DFT results

Calculations on Al on La's site next to Ge on La's site in hexagonal La2O3 (P-3m1) (charge 0, spin 1/2, about C1 symmetry, nucleus: La with 7 O at 2.38 to 2.80 Å, 5.42 Å from the atom with the most spin) with r2SCAN on HSE06 geometries (remark: this charge is never the stable one) yield a net spin on the atom (in its Voronoi cell) of 0.003 electrons.